Simulation summary

## Co3Al4 in R-3m
DFT-PBEsol results
formation enthalpy: -0.50 eV/atom

## Ti2TaAlIr4Co8 in Fmm2
MACE-MPA-0 (machine-learned potential) results
formation enthalpy: -0.38 eV/atom